DFT results

Task: estimate the r2SCAN meta-GGA result for MnFeNi(110) (No. 47) (6.0 Å thick layer).
Answer: density of states within about 0.2 eV of the Fermi energy 0.895 states/eV per atom, near-EF spin polarization -43.18 % and maximum spin magnetic moment on a single atom 3.627 Bohr magnetons

Q: What does rVV10 give for fluorite-type CoSi2(111) (6.2 Å thick layer)?
A: The density of states within about 0.2 eV of the Fermi energy is 0.569 states/eV per atom.

Task: estimate the r2SCAN meta-GGA result for TaW2Si6(100) (No. 12) (15.8 Å thick layer).
Answer: density of states within about 0.2 eV of the Fermi energy 0.390 states/eV per atom

Task: estimate the DFT (PBEsol) result for GaAlNAs (No. 156).
Answer: density of states within about 0.2 eV of the Fermi energy 0.136 states/eV per atom and mean Fermi velocity ⟨vF⟩ 4.192 10⁵ m/s

Task: estimate the DFT (PBEsol) result for Co6Cu(11-20) (No. 166) (3.7 Å thick layer).
Answer: density of states within about 0.2 eV of the Fermi energy 1.263 states/eV per atom, near-EF spin polarization -72.30 % and maximum spin magnetic moment on a single atom 1.886 Bohr magnetons

Task: estimate the DFT (PBEsol) result for the (100) surface of CoNiSi2 (Pmn21) (9.4 Å film).
Answer: density of states within about 0.2 eV of the Fermi energy 0.424 states/eV per atom

Q: What does DFT (PBEsol) give for a thin (0001)-oriented layer of Te (roughly 12 Å in thickness, outermost Te sites occupied by Se) (remark: doubtful)?
A: The density of states within about 0.2 eV of the Fermi energy is 0.094 states/eV per atom.

Q: What does DFT-LDA give for β-Sn-type InSb?
A: The density of states within about 0.2 eV of the Fermi energy is 0.407 states/eV per atom and the mean Fermi velocity ⟨vF⟩ is 11.97 10⁵ m/s.

Q: What does DFT (PBEsol) give for ThCu2Si2(100) (No. 129) (6.1 Å thick layer)?
A: The density of states within about 0.2 eV of the Fermi energy is 0.679 states/eV per atom.

Task: estimate the DFT (PBE) result for the (100) surface of YFe2Si2 (I4/mmm) (5.9 Å film) (remark: doubtful).
Answer: density of states within about 0.2 eV of the Fermi energy 1.177 states/eV per atom

Task: estimate the PW91 result for CoCuAl2(100) (No. 31) (8.3 Å thick layer).
Answer: density of states within about 0.2 eV of the Fermi energy 0.383 states/eV per atom

Q: What does DFT (PBEsol) give for cubic TaC?
A: The density of states within about 0.2 eV of the Fermi energy is 0.321 states/eV per atom and the mean Fermi velocity ⟨vF⟩ is 9.428 10⁵ m/s.

Task: estimate the DFT (PBEsol) result for IrO2(110) (No. 205) (6.9 Å thick layer).
Answer: density of states within about 0.2 eV of the Fermi energy 0.606 states/eV per atom

Q: What does PBE+SOC give for the (11-20) surface of AgInSn (P3m1) (8.5 Å film)?
A: The density of states within about 0.2 eV of the Fermi energy is 0.521 states/eV per atom.

Q: What does DFT (PBE) give for Cu5Zn2(11-20) (No. 166) (5.3 Å thick layer)?
A: The density of states within about 0.2 eV of the Fermi energy is 0.320 states/eV per atom.

Task: estimate the DFT (PBEsol) result for monoclinic NaNiO2(100) (7.5 Å thick layer).
Answer: density of states within about 0.2 eV of the Fermi energy 0.344 states/eV per atom, near-EF spin polarization -75.07 % and maximum spin magnetic moment on a single atom 0.636 Bohr magnetons

Q: What does DFT (PBEsol) give for a thin (10-10)-oriented layer of Li3LaBi2 (roughly 12 Å in thickness, outermost Li sites occupied by In)?
A: The density of states within about 0.2 eV of the Fermi energy is 0.358 states/eV per atom.

Task: estimate the DFT (PBEsol) result for CoMnCTe(100) (No. 31) (4.4 Å thick layer).
Answer: density of states within about 0.2 eV of the Fermi energy 0.830 states/eV per atom, near-EF spin polarization 3.99 % and maximum spin magnetic moment on a single atom 1.950 Bohr magnetons

Task: estimate the rev-vdW-DF2 result for the (100) surface of AlSb (I-4m2) (21.7 Å film).
Answer: density of states within about 0.2 eV of the Fermi energy 0.345 states/eV per atom

Task: estimate the DFT (PBE) result for rocksalt ScSb.
Answer: density of states within about 0.2 eV of the Fermi energy 0.180 states/eV per atom and mean Fermi velocity ⟨vF⟩ 6.666 10⁵ m/s

Task: estimate the DFT (PBE) result for the (10-10) surface of TiMoN2 (P-3m1) (7.4 Å film).
Answer: density of states within about 0.2 eV of the Fermi energy 0.594 states/eV per atom

Task: estimate the DFT (PBEsol) result for the (110) surface of L10 FePt (P4/mmm) (7.6 Å film).
Answer: density of states within about 0.2 eV of the Fermi energy 1.093 states/eV per atom and maximum spin magnetic moment on a single atom 3.080 Bohr magnetons

Task: estimate the DFT (PBE) result for Fe3Ni2(001) (No. 12) (11.0 Å thick layer).
Answer: density of states within about 0.2 eV of the Fermi energy 0.952 states/eV per atom, near-EF spin polarization -57.77 % and maximum spin magnetic moment on a single atom 2.735 Bohr magnetons

Q: What does optB86b-vdW give for Hf(110) (No. 225) (14.0 Å thick layer)?
A: The density of states within about 0.2 eV of the Fermi energy is 1.390 states/eV per atom.